r²SCAN gives Ir₂MgY₂ in C2/c, no. 15 an energy of formation of -0.77 eV per atom.